Computed values

compound & symmetry & functional & remark & result \\
\hline
TaWB$_{2}$(2 1 0) & No. 11 & r²SCAN & on (210), with the saddle 0.22 eV below the gas & barrier to splitting gaseous NH3 in r2SCAN 0.00 eV \\
Li$_{3}$As$_{4}$O$_{12}$ & No. 12 & HSE06 & - & calculated least direct gap 1.68 eV; calculated band gap with spin-orbit coupling 1.65 eV \\
UTaN$_{3}$(1 0 0) & No. 62 & r²SCAN & - & surface energy 1.4 J/m2 \\
Co$_{2}$Pt$_{5}$Cu$_{2}$ & No. 164 & r²SCAN & - & volume 14 Å³/atom \\